r2SCAN + spin-orbit coupling run on Rb2HfBr2F4 (I4/mmm) finished: valence spin splitting = 0.00 meV, valence spin splitting coefficient α = 0.00 eV Å, conduction spin splitting = 0.00 meV, conduction spin splitting coefficient α = 0.00 eV Å
r2SCAN+rVV10 shifted to the HSE06 gap run on K2P2S6 (Immm) finished: refractive index at 589 nm (along a) = 2.30, refractive index at 589 nm (along b) = 2.04, refractive index at 589 nm (along c) = 2.27